Computed values

Formula & Symmetry & Functional & Density of electronic states g(E) within roughly 0.2 eV on either side of the Fermi level [states/eV per atom] \\
\hline
IrPd3Al4 & P4/mmm & PBEsol+SOC & 0.285 \\